low-density a-InGaZnO4 model with ρ = 5.53 g·cm⁻³, 24 Ga atoms, pristine, quenched model 4 by r2SCAN meta-GGA (remark: such values missed their lab check; a learned potential made the glass) -> mean size of the quadrupole coupling C_Q of ⁷¹Ga (over all) 14.5 MHz, mean size of the quadrupole coupling C_Q of ⁷¹Ga (over the 22 bonded to 4 O) 15.2 MHz